DFT results

r²SCAN+D3(BJ) run on SnNbS₂Se₂ (P6̄m2), 2 GPa finished: density of states within about 0.2 eV of the Fermi level = 0.574 states/eV per atom
PBEsol run on AlInBSb₃ (Cm) finished: transverse speed of sound in a polycrystal = 2.451 km/s, elastic Debye temperature = 272.3 K
r²SCAN+rVV10 run on Ru₅Ta (Cmmm) finished: energy of formation = -0.10 eV per atom
HSE06+D3 run on Bi2STeCl2 (P3m1) finished: lowest optical phonon at the zone centre (negative if imaginary) = 14.73 cm⁻¹
SCAN+rVV10 run on ordered W₀.₂₅Mo₀.₇₅SeTe (P3m1) finished: volume = 22.9 Å³ per atom
r²SCAN+rVV10 run on MgRbCsSe₂ (I4̄m2) finished: median energy of the optical transitions = 5.150 eV
LDA run on LiBSe₂ (I4̄2d) finished: volume = 17.3 Å³ per atom
r²SCAN run on RbCsMgBrCl3 (I4mm), +3% biaxial strain in the (001) plane, other dimensions held finished: lowest optical phonon at the zone centre (negative if imaginary) = 45.99 cm⁻¹